crystal	case	theory	remark	result
dimerized Si(100)-(2×1) slab with one Si–OH and one Si–H bond per dimer (all Si–OH on the same side of the row)	band of the O-H stretch of OH bonded to Si (2 modes per cell) at the reacting site before the step O-H* + MoO2Cl2 → O-MoO2Cl* + HCl, 1.2 nm² cell	PBEsol	not checked against measurements; rough, from few k-points	per-cell infrared absorption intensity summed over x and y in the surface plane 140 km/mol
(3 OH + H2O)/GaN(0001) with one adsorbate atop every surface Ga	band of the Ga-O stretch of OH2 bonded to Ga (mixed with the torsion of OH bonded to Ga; 3 modes per cell), 1.0 nm² cell	rev-vdW-DF2	not checked against measurements; the slab has an unscreened polarization field	infrared intensity I⊥ (per cell, field perpendicular to the surface plane) 13 km/mol
β-Si3N4(0001) with 6.0 NH2 and 6.0 NH per nm²	band of the symmetric C-H stretch of CH3 bonded to Si (2 modes per cell) at the reacting site after the step N-H* + SiMe2(NMe2)2 → N-SiMe2(NMe2)* + HNMe2, 1.5 nm² cell	PBEsol	not checked against measurements; the product may have lower forms; rough, from few k-points	per-cell infrared absorption intensity summed over x and y in the surface plane 6.8 km/mol
surface-hydroxylated α-Al2O3(0001) with bridge-bonded OH at an areal density of 15.3 nm⁻²	band of the symmetric Mo-F stretch of F bonded to Mo (mixed with the bend of OH bonded to two Al; one mode per cell) at the reacting site after the step O-MoF5* + H2O → O-MoF4(OH)* + HF (earlier: MoF6 binds at O-H and loses F as HF), 1.4 nm² cell	r2SCAN+rVV10	not checked against measurements; the product may have lower forms; less sure, as it couples to atoms that were held	infrared intensity I⊥ (per cell, field perpendicular to the surface plane) 37 km/mol
α-cristobalite SiO2(101) with 4.9 single silanols per nm²	band of the rock of CH3 bonded to C (mixed with the wag of CH2 bonded to C and Si; one mode per cell) at the reacting site after the step O-H* + Si(nPr)(OMe)3 → O-Si(nPr)(OMe)2* + MeOH, 1.6 nm² cell	r2SCAN+rVV10	not checked against measurements; the product may have lower forms	infrared intensity I⊥ (per cell, field perpendicular to the surface plane) 1.3 km/mol
W(110), with half a layer of O in threefold hollows (2×1)	band of the antisymmetric W-O stretch of O bonded to three W (the higher in wavenumber of 2 such; 8 modes per cell), 1.1 nm² cell	rev-vdW-DF2	not checked against measurements	infrared intensity I⊥ (per cell, field perpendicular to the surface plane) 0.9 km/mol
H-terminated Ge(100)-(2×1) (one H per dimer atom)	band of the antisymmetric Hf-N stretch of N bonded to two C and Hf (mixed with the rock of CH3 bonded to N; one mode per cell) at the reacting site after the step Ge-H* + Hf(NEtMe)4 → Ge-Hf(NEtMe)3* + HNEtMe, 1.3 nm² cell	rev-vdW-DF2	not checked against measurements; the product may have lower forms	infrared intensity I⊥ (per cell, field perpendicular to the surface plane) 0.2 km/mol
clean AlAs(110)	band of the bend of AsH bonded to three Al (the lower in wavenumber of 2 such; one mode per cell) at the reacting site after the step AsH2C(CH3)3(g) → AsHC(CH3)3* + H* (at two bonded surface atoms (bare Al and bare As)), 1.4 nm² cell	PBEsol	not checked against measurements; the product may have lower forms; rough, from few k-points	per-cell infrared absorption intensity summed over x and y in the surface plane 53 km/mol
amorphous Si2N2O with 1.7 NH2/nm², 3.4 OH/nm² and 3.4 NH/nm²	band of the N-H stretch of hydrogen-bonded NH bonded to two Si (the lower in wavenumber of 2 such; one mode per cell), 1.2 nm² cell	PBEsol	not checked against measurements; one small patch, and a learned potential made the glass; rough, from few k-points	per-cell infrared absorption intensity summed over x and y in the surface plane 890 km/mol
4H-SiC(0001), with one H on each top Si atom	band of the antisymmetric C-H stretch of CH3 bonded to Si (6 modes per cell) at the reacting site after the step Si-H* + SiMe3(NMe2) → Si-SiMe3* + HNMe2, 1.0 nm² cell	PBEsol	not checked against measurements; the product may have lower forms; rough, from few k-points	per-cell infrared absorption intensity summed over x and y in the surface plane 46 km/mol
m-HfO2(-111) surface without adsorbates	band of the rock of CH3 bonded to N (mixed with the antisymmetric N-C stretch of CH3 bonded to N; skeletal bend at Hf bonded to N and six O; the 3rd highest in wavenumber of 3 such; one mode per cell) at the reacting site after the step SiMe3(NMe2) → SiMe3* + NMe2*, 1.3 nm² cell	PBEsol	not checked against measurements; the product may have lower forms; rough, from few k-points	per-cell infrared absorption intensity summed over x and y in the surface plane 15 km/mol